DFT results

* Ba₃AlB₃O₉ in R3̄, no. 148, evaluated at temperature T = 600 K: r2SCAN cubic forces at classical thermal displacements percent of harmonic 19, four phonon percent of heat carrying phonons scattering 9, tunnelling percent of conductivity 26
* Ga₂ZnSe₄ in P4̄2m, no. 111, evaluated at temperature T = 600 K: r2SCAN cubic forces at classical thermal displacements percent of harmonic 25, four phonon percent of heat carrying phonons scattering 16, tunnelling percent of conductivity 3
* Ca₄GeSe₅ in I4, no. 79, evaluated at temperature T = 300 K: r²SCAN+rVV10 lattice thermal conductivity 2.4 W/(m K), isotopically pure lattice thermal conductivity 2.5 W/(m K), lattice thermal conductivity in 100 nm grains 1.9 W/(m K), lattice thermal diffusivity 1.6 mm²/s, isochoric heat capacity 1.56 MJ/(m³ K), heat capacity weighted anharmonic linewidth percent of frequency 7.0
* Dion–Jacobson Ta₂NdRbO₇ in P4/mmm, no. 123: r2SCAN (remark: has imaginary modes) electronic permittivity 3.83, refractive index 1.96, birefringence 0.137, reflectance below the gap 0.105, electronic polarisability 19.4 Å³ per formula unit, highest polar longitudinal frequency 920 cm-1